rhombohedral In₃PbSb₃Sn₂ in R3, rhombohedral by HSE06 => mean density of states in a window of roughly ±0.4 eV centred on E_F 0.329 states/eV per atom, G_Hill 18.06 GPa, polycrystalline Young's modulus (Hill) 46.01 GPa, highest Γ-point phonon frequency of the simulation cell 132.1 1/cm, ΔE_mix vs. P3m1 InSnSb and P3m1 InPbSb 3.825 meV atom⁻¹, Voigt-Reuss-Hill Poisson ratio ν_VRH 0.274
tetragonal Au₆CuLiSc₄ in I4mm, tetragonal by HSEsol => mean density of states in a window of roughly ±0.4 eV centred on E_F 0.271 states/eV per atom
TaNbPt2Au8 in C2/m by HSE06 => mean density of states in a window of roughly ±0.4 eV centred on E_F 0.496 states/eV per atom
tetragonal CoFe₂NiP₄Pd₄ in I4̄2m, tetragonal, [100], [001] shear strain component = +2.25% by mTASK => mean density of states in a window of roughly ±0.4 eV centred on E_F 0.324 states/eV per atom
monoclinic Nb₃VW₄Zr₄ in P2/m, monoclinic by r²SCAN+SOC => mean density of states in a window of roughly ±0.4 eV centred on E_F 1.055 states/eV per atom
monoclinic NbSe₂ in C2/m, monoclinic by rVV10 => mean density of states in a window of roughly ±0.4 eV centred on E_F 0.578 states/eV per atom, highest Γ-point phonon frequency of the simulation cell 289.2 1/cm
InAl5P3Bi3 in P3m1, on the lattice of InAl5P3Sb3 by optB88-vdW => mean density of states in a window of roughly ±0.4 eV centred on E_F 0.149 states/eV per atom
monoclinic ordered NbZr₀.₅Ti₀.₅S₂Se₂ in C2/m, monoclinic by HSE06+D3(BJ) => mean density of states in a window of roughly ±0.4 eV centred on E_F 0.345 states/eV per atom
Ti3V2WRh3Ga3 in Imm2 by r²SCAN+D3(BJ) => mean density of states in a window of roughly ±0.4 eV centred on E_F 0.379 states/eV per atom, spin polarization near E_F -46.01 %, largest on-site spin moment 2.484 μB, ΔE_mix vs. F4̄3m TiVRhGa and F4̄3m TiWRhGa -5.252 meV atom⁻¹
hexagonal B₄TiV in P6/mmm, hexagonal, 2/2 SL by GGA-PBEsol => mean density of states in a window of roughly ±0.4 eV centred on E_F 0.277 states/eV per atom
tetragonal CaLa₂Zn in P4/mmm, tetragonal by GGA-PBEsol => mean density of states in a window of roughly ±0.4 eV centred on E_F 1.233 states/eV per atom
tetragonal NbScSn in P4/nmm, tetragonal by TM => mean density of states in a window of roughly ±0.4 eV centred on E_F 0.787 states/eV per atom
orthorhombic Al₉MoNbTa in Fmm2, orthorhombic by GGA-PBEsol => mean density of states in a window of roughly ±0.4 eV centred on E_F 0.331 states/eV per atom, G_Hill 99.62 GPa, polycrystalline Young's modulus (Hill) 241.4 GPa, Voigt-Reuss-Hill Poisson ratio ν_VRH 0.212, polycrystalline longitudinal sound velocity 7.022 km s⁻¹, speed of sound (shear waves, polycrystal) 4.247 km s⁻¹
monoclinic Co₂FeIr₆Zr₃ in C2/m, monoclinic by vdW-DF-cx (remark: not the ground state) => mean density of states in a window of roughly ±0.4 eV centred on E_F 0.975 states/eV per atom, spin polarization near E_F -13.21 %, largest on-site spin moment 1.961 μB
trigonal Al₄MgY in P3̄m1, trigonal by HSE12s => mean density of states in a window of roughly ±0.4 eV centred on E_F 0.398 states/eV per atom
cubic Nb₂Ta in Fd3̄m, cubic by GGA-PBEsol => mean density of states in a window of roughly ±0.4 eV centred on E_F 0.907 states/eV per atom, G_Hill 63.10 GPa, polycrystalline Young's modulus (Hill) 170.8 GPa, second-order elastic constant C11 286.1 GPa, second-order elastic constant C12 147.8 GPa, second-order elastic constant C44 59.35 GPa